First-principles data

## bare α-Al2O3(0001), ordered monolayer of the thiol C10H5F17S (R-SH → RS* + H*, R = 1H,1H,2H,2H-perfluorodecyl, H* on a surface anion), 2.04 molecules per nm², 2 per cell
BEEF-vdW on rev-vdW-DF2 geometries results
remark: not checked against measurements; a surface atom has sunk, which raises the work function, and another form may be as low
reaction energy per molecule relative to the uncoated surface and gas-phase molecules (negative = favorable): -2.40 eV